Within HSE06, PdZnO3 (C2/m, no. 12) is found to have a calculated energy band gap of 1.76 eV. Within r²SCAN+rVV10, Y4InTe3 (Cmmm) is found to have a calculated energy band gap of 0.00 eV. Within HSE06, SnGeSeS (Pmn2_1, no. 31) is found to have a calculated energy band gap of 1.25 eV. Within HSE06, TiHfMg2Cu4O8 (C2, no. 5) is found to have a calculated energy band gap of 2.98 eV. WScB4 (Pbam, no. 55) was studied in HSE06, where its calculated energy band gap equals 0.31 eV. Within HSE06, NO4SF (R3m, no. 160) is found to have a calculated energy band gap of 1.97 eV. Within HSE06, MoWTiO8 (P2_1, no. 4) is found to have a calculated energy band gap of 3.17 eV. Within HSE06, C-type lanthanum(III) oxide is found to have a calculated energy band gap of 4.95 eV. In experiments on La2O3 (C-form, Ia-3), the optical gap is 5.6 eV (film, onset of strong absorption, UV absorption edge). AlAuTe2 (I-42d, no. 122) was studied in r2SCAN, where its calculated energy band gap equals 0.73 eV. Within HSE06, CdHg2SeS2 (Cmc2_1, no. 36) is found to have a calculated energy band gap of 0.83 eV. HgYTlTe3 (Cmcm, no. 63) was studied in HSE06, where its calculated energy band gap equals 1.68 eV. Within r2SCAN, Mo2VCa2Rb3O12 (C2/c, no. 15) is found to have a calculated energy band gap of 3.59 eV. Cd2MgP2 (P-3m1, no. 164) was studied in DD-r²SCANH with spin-orbit coupling, where its calculated energy band gap equals 1.09 eV. Within HSE06, SnGa2Tc (P2_1/c, no. 14) is found to have a calculated energy band gap of 0.79 eV. Within PBEsol, Cu2GeO3 (Cmc21) is found to have a calculated energy band gap of 0.34 eV. Within HSE06, OsK2F6 (P-3m1, no. 164) is found to have a calculated energy band gap of 2.27 eV. samarium orthotantalate (Cmc2_1, no. 36) was studied in HSE06 (remark: 4f levels left out), where its calculated energy band gap equals 5.09 eV. When SmTaO4 (C2/c) is measured, the optical gap is 3.68 eV (diffuse reflectance). Nb3Ta3Bi2S12 (P-62m, no. 189) was studied in HSE06 (remark: without spin-orbit coupling), where its calculated energy band gap equals 0.27 eV. CdMgSi2P4 (Pc, no. 7) was studied in HSEsol, where its calculated energy band gap equals 2.41 eV. SnInAgSe4 (I-4, no. 82) was studied in TASK, where its calculated energy band gap equals 1.20 eV. Experimentally, SnInAgSe4 (tetragonal) has a band gap of 0.94 eV. Ga4ZnK6Ge17Si12 (F-43m, no. 216) was studied in HSE06, where its calculated energy band gap equals 0.91 eV. Fr2Si4O9 (P-1, no. 2) was studied in r2SCAN, where its calculated energy band gap equals 4.64 eV. Lu2CN (R-3m, no. 166) was studied in r2SCAN, where its calculated energy band gap equals 0.00 eV. Ga2In6SeS7 (Pm, no. 6) was studied in DD-r²SCANH with spin-orbit coupling, where its calculated energy band gap equals 2.35 eV. Within r2SCAN, gadolinium digermanate (P1, no. 1) is found to have a calculated energy band gap of 4.07 eV. Within HSE06, Al2Ga2Os4Ge3 (P-4c2, no. 116) is found to have a calculated energy band gap of 1.34 eV. Within r2SCAN, ZnAgSi3AsP4 (P1, no. 1) is found to have a calculated energy band gap of 1.31 eV. mercury(II) iodate (P2_1/c, no. 14) was studied in an optimally tuned hybrid with spin-orbit coupling, where its calculated energy band gap equals 4.57 eV. ZnCu2GeTe4 (Pc, no. 7) was studied in HSE06, where its calculated energy band gap equals 0.82 eV. TaSn2Pb4AsO13 (P2_1, no. 4) was studied in HSE06, where its calculated energy band gap equals 2.42 eV. BiLiTe2 (I4_1/amd, no. 141) was studied in HSE06 (remark: without spin-orbit coupling), where its calculated energy band gap equals 0.62 eV. Within r2SCAN, NbIrRbO6 (Cm, no. 8) is found to have a calculated energy band gap of 0.37 eV.